DFT (r2SCAN) run on Ba₂CaAu₄Sn₃ [No. 115] finished: mean imaginary dielectric constant ε₂ due to interband transitions at wavelengths of 800 to 2500 nm = 27
DFT (r2SCAN) run on Hf₂IrB₂ [No. 127] finished: mean imaginary dielectric constant ε₂ due to interband transitions at wavelengths of 800 to 2500 nm = 19
DFT (r2SCAN) run on Rh₄Cu₁₅Au [No. 123] finished: mean imaginary dielectric constant ε₂ due to interband transitions at wavelengths of 800 to 2500 nm = 39
DFT (r2SCAN) run on Rh4Pt3Zn [C2/m] finished: mean imaginary dielectric constant ε₂ due to interband transitions at wavelengths of 800 to 2500 nm = 102
DFT (r2SCAN) run on Sc₃NbCo₄ [No. 139] finished: mean imaginary dielectric constant ε₂ due to interband transitions at wavelengths of 800 to 2500 nm = 21
DFT (r2SCAN) run on La₂Rh₂Ga [No. 15] finished: mean imaginary dielectric constant ε₂ due to interband transitions at wavelengths of 800 to 2500 nm = 39
DFT (r2SCAN) run on CuAu₆Ge [No. 139] finished: mean imaginary dielectric constant ε₂ due to interband transitions at wavelengths of 800 to 2500 nm = 47
DFT (r2SCAN) run on La₄Rh₂Au₅ [No. 10] finished: mean imaginary dielectric constant ε₂ due to interband transitions at wavelengths of 800 to 2500 nm = 34